beta-gallia (space group C2/m, monoclinic), beryllium-vacancy pair (BeGa–VO), charge: 0 e, spin: 1/2, sites: Ga (CN 4, avg. Ga–O 1.84 Å) and O (CN 3, avg. O–Ga 1.91 Å), point group: ~Cs by r²SCAN on HSE06 geometries (remark: this charge is never the stable one) -> net unpaired spin on all beryllium atoms combined 0.03 electrons, net unpaired spin on all gallium atoms combined 0.55 electrons, net unpaired spin on all oxygen atoms combined 0.42 electrons